Calculated properties

## Mg3Ni5O8 (R-3m), palladium at the nickel position (site 1 of 3), 1 in 10
DFT-PBEsol results
remark: not the ground state; doubtful: the moment doesn't fit the electron count, so bands are partly filled on this k-mesh
near-Fermi-level density of states (DOS, window half-width ≈ 0.4 eV): 0.164 states/eV per atom
spin polarization near EF: -21.60 %
total spin moment per cell: 15.73 μB
maximum spin magnetic moment on a single atom: 1.558 μB

## TiV5Sb2 (P-4m2)
r2SCAN+SOC results
near-Fermi-level density of states (DOS, window half-width ≈ 0.4 eV): 0.999 states/eV per atom

## 1T-VSe2 (P-3m1)
DFT (LDA) results
near-Fermi-level density of states (DOS, window half-width ≈ 0.4 eV): 0.742 states/eV per atom
spin polarization near EF: 16.87 %
maximum spin magnetic moment on a single atom: 0.655 μB

## PdSe2 (Pa-3), Ni substituting for Pd, 1 in 8
DFT-HSE06 results
near-Fermi-level density of states (DOS, window half-width ≈ 0.4 eV): 0.449 states/eV per atom

## Fe13Ge3 (Pm-3m), Bi substituting for Ge, 1 in 6
DFT-r2SCAN results
near-Fermi-level density of states (DOS, window half-width ≈ 0.4 eV): 0.641 states/eV per atom
spin polarization near EF: -44.10 %
maximum spin magnetic moment on a single atom: 2.891 μB

## HfRe2 (P63/mmc)
DFT-r2SCAN results
near-Fermi-level density of states (DOS, window half-width ≈ 0.4 eV): 0.783 states/eV per atom

## Nb6CP2 (C2/m), tantalum at the niobium position (14-fold site), 1 in 18
DFT (LDA) results
near-Fermi-level density of states (DOS, window half-width ≈ 0.4 eV): 0.462 states/eV per atom

## CaPt2B2C (I4/mmm), neutral carbon on the boron site, 30-atom cell
DFT-HSE06 results
near-Fermi-level density of states (DOS, window half-width ≈ 0.4 eV): 0.137 states/eV per atom